Simulation summary

With SCAN+rVV10, we obtain for ZrSn2S4Se2 (Cm) a ΔHf of -0.85 eV/atom.